{"compound": "near-interface O vacancy in a-Al2O3/β-Ga2O3(-201)", "system": "2.6 Å into the amorphous Al2O3 from interface 2, at a site bonded to 3 Al, Fermi level at the VBM of β-Ga2O3, against O2 molecules", "method": "r²SCAN", "remark": "one site in one model; not checked against measurements", "formation energy, charge state +1 [eV]": 3.99, "formation energy, charge state 0 [eV]": 6.64}
{"compound": "Ca-Si co-doped wurtzite AlN with 12.5% Ca and 12.5% Si on the cation sites", "system": "stress-free, one quasi-random Al36Ca6Si6N48 cell", "method": "r2SCAN+rVV10", "mean Z* of N normal to the c axis [e]": -2.59, "average Born effective charge of N along the c axis [e]": -2.69}
{"compound": "reaction Ti(N(CH3)2)* + H* → Ti* + HN(CH3)2* on Si-terminated C49-TiSi2(021) (axes a < c < b)", "method": "r2SCAN+rVV10//rev-vdW-DF2", "remark": "this method puts whole depositions too far uphill", "reaction energy relative to isolated adsorbed species, without coadsorbate interactions [eV]": 0.77}
{"compound": "gadolinium–silicon co-doped tetragonal Hf0.5Zr0.5O2 (P42/nmc), on 12.5% and 6.25% of cation sites respectively, with 3.12% of O sites vacant as compensation", "system": "stress-free, one quasi-random Hf13Zr13Gd4Si2O62 cell", "method": "r²SCAN", "remark": "not checked against measurements; the tetragonal cell is distorted, and is tetragonal only on average", "smallest pseudocubic lattice constant [Å]": 5.096, "intermediate-length cell edge in the pseudocubic setting [Å]": 5.146, "longest pseudocubic lattice parameter [Å]": 5.167}
{"compound": "wurtzite GaN", "space_group": "P63mc", "system": "La on Ga's site, neutral, averaged over directions", "method": "r2SCAN + T-matrix and Boltzmann transport", "remark": "this method missed its lab check", "number density of defects degrading the 300 K lattice thermal conductivity by 10% [cm^-3]": 2.4e+18, "number density of defects degrading the 300 K lattice thermal conductivity by 50% [cm^-3]": 5e+19}
{"compound": "gaseous Hf(NMe2)3(iPr-amd)", "system": "iPr-amd: N,N'-diisopropylacetamidinato", "method": "PBE0-D3(BJ)", "permanent dipole moment [D]": 3.07, "HOMO energy, E_HOMO [eV]": -5.35, "calculated HOMO/LUMO gap, ΔE_H-L [eV]": 4.98, "E_ZPE [kJ/mol]": 1281.9, "standard molar entropy at 298 K [J/(mol K)]": 775, "harmonic wavenumber of the most intense infrared absorption [cm-1]": 1592}
{"compound": "clean (110) facet of W", "system": "reaction PhPO3H2 → C6H6O3P* + H* (by C-H scission; PhPO3H2 = phenylphosphonic acid), 1.13 nm² cell, gas at 10 Pa", "method": "transition-state theory on rev-vdW-DF2//r2SCAN+rVV10", "remark": "this method missed its lab check on sticking probabilities; assumes that the H is carried off; with estimated vibrations", "log10 of the net turnover frequency in s⁻¹ at 150 °C, neglecting competing reactions": 3.4, "log10 of the net turnover frequency in s⁻¹ at 250 °C, neglecting competing reactions": 4.2, "log10 of the net turnover frequency in s⁻¹ at 350 °C, neglecting competing reactions": 4.2, "log10 of the net turnover frequency in s⁻¹ at 450 °C, neglecting competing reactions": 4.2}
{"compound": "isolated neutral P–S diatomic system", "system": "lowest electronic state found, classical scattering by the repulsive part of the potential, by centre-of-mass energy", "method": "scalar-relativistic r2SCAN", "remark": "not checked against measurements", "transport cross section at 100 eV [Å²]": 3.12, "transport cross section at 300 eV [Å²]": 1.68, "transport cross section at 1000 eV [Å²]": 0.749, "transport cross section at 3000 eV [Å²]": 0.312}